aqueous-phase Si(OH)F$_{2}$-OSiH$_{3}$, before any attack on the bond shown by the dash
functional: B3LYP-D4/C-PCM
length of the Si–O bond to the leaving group: 1.585 Å

first transition state in the aqueous cleavage of the Si-O bond of Si(OH)2F-OSi(OH)3 (a cluster model of SiO2) by water (helped by acetic acid), 3 further explicit waters, etchant at 1 mol/L, associative path; at this point: Si-O forms
functional: B3LYP-D4/C-PCM
length of the Si–O bond to the leaving group: 1.614 Å
imaginary frequency magnitude: 156 cm⁻¹
incipient Si–O bond length: 2.319 Å
angle between the incoming and leaving groups at the reaction center: 85 deg

the third transition state in the aqueous cleavage of the Si-O bond of SiF3-OB(OH)3⁻ (a cluster model of borosilicate glass) by water (helped by H3PO4), 3 further explicit waters, etchant at 1 mol/L, associative path; at this point: H transfer
functional: B3LYP-D4/C-PCM
length of the Si–O bond to the leaving group: 1.814 Å
imaginary frequency magnitude: 704 cm⁻¹

intermediate in the aqueous cleavage of the Si-O bond of Si(CH(CH3)2)(OH)2-OSiH3 (a cluster model of a low-k film or a silane's monolayer) by OH⁻, 3 further explicit waters, etchant at 1 mol/L, associative path; at this point: adduct
functional: B3LYP-D4/C-PCM
length of the Si–O bond to the leaving group: 1.866 Å